Computed values

Within DFT (LDA), ZnMoO4 (space group P2/c) (+3% uniaxial strain along [001]) is found to have an energy relative to the unstrained structure of 5.875 meV per atom and a uniaxial stress (+ tensile, − compressive) of 6.002 GPa.

corundum V2O3 (space group R-3c) (+1% biaxial strain in the (11-20) plane) was studied in PET-OMat-S (machine-learned potential) (remark: doubtful: it relaxed to a cell whose proportions differ from the given one's by over 8%), where its energy relative to the unstrained structure equals 1.695 meV per atom and its mean in-plane normal stress in the tension-positive convention equals 2.518 GPa.

Within PET-OMAD-S+D3(BJ) (machine-learned potential), ZrTiSnS6 (space group P3m1, #156) (uniaxial [11-20] strain of +1%) is found to have an energy relative to the unstrained structure of 0.789 meV per atom and a uniaxial stress (+ tensile, − compressive) of 1.266 GPa.

Within DFT (r2SCAN), NiAs-type MgSe (+3% isotropic strain within the (0001) plane) is found to have an energy relative to the unstrained structure of 17.08 meV per atom and a mean in-plane normal stress in the tension-positive convention of 4.287 GPa.

Within DFT (LDA), tellurantimony (Sb2Te3) ([1-100], [11-20] shear strain component = +2.4%) is found to have an energy relative to the unstrained structure of 1.698 meV per atom and a shearing stress (τ) of 0.743 GPa.

Within DFT (PBEsol), zircon-type ZrSiO4 (+2% equibiaxial strain in (110), other strain components zero) is found to have an energy relative to the unstrained structure of 12.96 meV per atom and a mean in-plane normal stress in the tension-positive convention of 9.624 GPa.

Within MACE-MPA-0+D3(BJ) (machine-learned potential), Sc2InGaN4 (space group P3m1) (-0.8% uniaxial strain along [0001]) is found to have an energy relative to the unstrained structure of 0.270 meV per atom and a uniaxial stress (+ tensile, − compressive) of -0.770 GPa.

Within MACE-MPA-0 (machine-learned potential), CdY2Ag (space group P4/mmm) (-2.4% biaxial strain in the (001) plane) is found to have an energy relative to the unstrained structure of 6.020 meV per atom and a mean in-plane normal stress in the tension-positive convention of -1.526 GPa.

HgTe (space group F-43m) (+1.2% biaxial strain in the (001) plane) was studied in DFT (r2SCAN), where its energy relative to the unstrained structure equals 1.053 meV per atom and its mean in-plane normal stress in the tension-positive convention equals 0.412 GPa.

SrCa3S4 (space group P4/mmm) (+1.5% uniaxial strain along [110], other dimensions held) was studied in r²SCAN+D3(BJ), where its energy relative to the unstrained structure equals 2.199 meV per atom and its uniaxial stress (+ tensile, − compressive) equals 1.904 GPa.

Within MACE-MPA-0 (machine-learned potential), Rb3KI4 (space group Cmmm) (-2% biaxial strain in the (001) plane) is found to have an energy relative to the unstrained structure of 2.137 meV per atom and a mean in-plane normal stress in the tension-positive convention of -0.352 GPa.

Cd4SSe2Te (space group R3m, #160) (+2% isotropic strain within the (10-10) plane) was studied in DFT (r2SCAN), where its energy relative to the unstrained structure equals 5.122 meV per atom and its mean in-plane normal stress in the tension-positive convention equals 1.388 GPa.

Mg3Zn3S2Te3Se (space group Cm, #8) (uniaxial [010] strain of -2%) was studied in DFT (r2SCAN), where its energy relative to the unstrained structure equals 2.091 meV per atom and its uniaxial stress (+ tensile, − compressive) equals -1.287 GPa.

Within SevenNet-l3i5 (machine-learned potential), GdCuMnGe2 (space group I-4m2, #119) (-2.4% isotropic strain within the (100) plane) is found to have an energy relative to the unstrained structure of 7.486 meV per atom and a mean in-plane normal stress in the tension-positive convention of -3.015 GPa.

Ba2SrCl6 (space group P-62m, #189) ([1-100], [0001] shear strain component = +3%) was studied in DFT (LDA), where its energy relative to the unstrained structure equals 1.734 meV per atom and its shearing stress (τ) equals 0.719 GPa.

RbLi2SbBr6 (space group R-3, #148) (+1.6% equibiaxial strain in (0001), other strain components zero) was studied in DFT (PBEsol), where its energy relative to the unstrained structure equals 1.882 meV per atom and its mean in-plane normal stress in the tension-positive convention equals 0.541 GPa.

Within DFT (LDA), Mg2CdHgS2Se2 (space group Pmm2, #25) (+1.5% isotropic strain within the (010) plane) is found to have an energy relative to the unstrained structure of 2.845 meV per atom and a mean in-plane normal stress in the tension-positive convention of 1.289 GPa.

Within DFT (PBEsol), BaPdO3 (space group P63mc, #186) (uniaxial [11-20] strain of +2.4%) is found to have an energy relative to the unstrained structure of 2.530 meV per atom and a uniaxial stress (+ tensile, − compressive) of 2.226 GPa.

Ga2Te5 (space group I4/m, #87) (uniaxial [100] strain of +0.75%) was studied in MACE-MPA-0 (machine-learned potential), where its energy relative to the unstrained structure equals 0.182 meV per atom and its uniaxial stress (+ tensile, − compressive) equals 0.234 GPa.

CaBi (space group P63/mmc, #194) (-1.6% isotropic strain within the (0001) plane) was studied in PET-OMat-S (machine-learned potential), where its energy relative to the unstrained structure equals 5.636 meV per atom and its mean in-plane normal stress in the tension-positive convention equals -1.690 GPa.

KNa4CuO2Se (space group P4/mmm) (+3% uniaxial strain along [001], other dimensions held) was studied in DFT (r2SCAN), where its energy relative to the unstrained structure equals 4.874 meV per atom and its uniaxial stress (+ tensile, − compressive) equals 2.371 GPa.

Al6P5As (space group C222) (+2.4% uniaxial strain along [010]) was studied in BEEF-vdW, where its energy relative to the unstrained structure equals 3.344 meV per atom and its uniaxial stress (+ tensile, − compressive) equals 2.163 GPa.

D019 MoIr3 (-1.2% isotropic strain within the (11-20) plane) was studied in PET-MAD-S 1.6 (machine-learned potential), where its energy relative to the unstrained structure equals 7.866 meV per atom and its mean in-plane normal stress in the tension-positive convention equals -7.530 GPa.

Within PET-OMat-S (machine-learned potential), Li6YLuAs4 (space group C2/m, #12) (+3% equibiaxial strain in (100), other strain components zero) is found to have an energy relative to the unstrained structure of 13.66 meV per atom and a mean in-plane normal stress in the tension-positive convention of 3.921 GPa.

β-InSe (space group P63/mmc) (-1% uniaxial strain along [11-20]) was studied in DFT (LDA), where its energy relative to the unstrained structure equals 0.554 meV per atom and its uniaxial stress (+ tensile, − compressive) equals -0.623 GPa.

beta-HfMo2O8 (uniaxial [100] strain of +3%) was studied in DFT (PBEsol), where its energy relative to the unstrained structure equals 3.196 meV per atom and its uniaxial stress (+ tensile, − compressive) equals 2.702 GPa.

Within Stillinger-Weber (force field), ordered ZnS0.5Se0.5 (space group R3m, #160) (+2% isotropic strain within the (0001) plane) is found to have an energy relative to the unstrained structure of 7.075 meV per atom and a mean in-plane normal stress in the tension-positive convention of 2.600 GPa.

ZnPt2In (space group Pmm2, #25) (+1% equibiaxial strain in (010), other strain components zero) was studied in MACE-MPA-0 (machine-learned potential), where its energy relative to the unstrained structure equals 3.019 meV per atom and its mean in-plane normal stress in the tension-positive convention equals 2.826 GPa.

Within DFT (LDA), Sn3TeSe5 (space group R3) (+1.5% biaxial strain in the (0001) plane, other dimensions held) is found to have an energy relative to the unstrained structure of 4.486 meV per atom and a mean in-plane normal stress in the tension-positive convention of 1.868 GPa.

Al5C3N (space group P63mc, #186) (-3% isotropic strain within the (10-10) plane) was studied in DFT (PBEsol), where its energy relative to the unstrained structure equals 24.38 meV per atom and its mean in-plane normal stress in the tension-positive convention equals -11.93 GPa.

W3MoS4O4 (space group Pm, #6) (uniaxial [100] strain of -1%) was studied in BEEF-vdW, where its energy relative to the unstrained structure equals 1.445 meV per atom and its uniaxial stress (+ tensile, − compressive) equals -2.833 GPa.

Pb2CdS2Se (space group Cm) (+2% biaxial strain in the (001) plane) was studied in mBEEF, where its energy relative to the unstrained structure equals 2.951 meV per atom and its mean in-plane normal stress in the tension-positive convention equals 0.882 GPa.